Computed values

PBEsol ΔSCF on r2SCAN+rVV10 geometries gives a surface Ir atom (bonded to 9 Ir, and to N of the adsorbate; 0.1 Å above the adsorbate-free surface's top heavy atom; one of 2 alike) beside the adsorbed product of the step SiMe3* → SiMe2* + Me* (earlier: SiMe3(NMe2) dissociates at its bond to NMe2) on bare Ir(111) (coverage 0.98 per nm²) (remark: its lab check passed, but had no case like this; the product may have lower forms) a core-level Ir 4f7/2 binding energy (from the Fermi level, calibrated to one measured line) of 60.58 eV and a core-level Ir 4f7/2 binding-energy shift (relative to the substrate's own line) of -0.22 eV.